First-principles data

PBEsol gives TaSnSe₂(11-20) in P6₃/mmc (film 5.1 angstroms in thickness) a computed band gap of 0.00 eV.
HSE06 predicts that ordered Cs₀.₂K₀.₈H(110) in C2/m (film 11.5 angstroms in thickness) has a computed band gap of 3.05 eV.